crystal & case & theory & remark & EB(Pd 3d5/2) (EF = 0, calibrated to one experimental line) [eV] & Pd 3d5/2 CLS relative to the substrate component [eV] \\
\hline
bare Pd(111) & surface Pd atom (bonded to 9 Pd, and to Xe of the adsorbate; level with the adsorbate-free surface's top heavy atom) beside reacted XeF2 (split into Xe (on Pd) and 2 × F (on Pd)), coverage 0.95 per nm² & RPBE ΔSCF on r2SCAN+rVV10 geometries & its lab check passed, but had no case like this; other products may be lower & 334.90 & -0.19 \\